beta-Ga2O3 in C2/m, Be on Ga's site, tetrahedral Ga site, charge +1
functional: r²SCAN
nearest-neighbor Be–O distance: 1.57 angstrom
bond-stretching force constant k between Be and its nearest O neighbor: 9.3 eV/Å²
interatomic distance r_Be–O (2nd nearest O): 1.58 angstrom
Be–O stretching force constant for the 2nd nearest O atom: 8.7 eV/Å²
interatomic distance r(Be–O) to the 3rd closest O atom: 1.67 angstrom
Be–O stretching force constant for the 3rd nearest O atom: 5.6 eV/Å²